## AuRbS [Cmcm, #63], (100) facet, thickness t = 13.2 Å
PW91 results
remark: doubtful: it includes the strain energy of another functional's geometry
surface energy: 0.15 J/m²

## delta1-MoN, (11-20) facet, thickness t = 8.5 Å
SevenNet-l3i5 (machine-learned potential) results
surface energy: 1.63 J/m²

## wurtzite CdSe [P63mc], (10-10) surface, 11.2 Å film
DFT (PBE) results
remark: doubtful: it includes the strain energy of another functional's geometry
surface energy: 0.24 J/m²

## ordered In0.2Al0.8Sb [R3m, #160], (11-20) facet, thickness t = 6.6 Å
PET-OMat-S (machine-learned potential) results
surface energy: 0.49 J/m²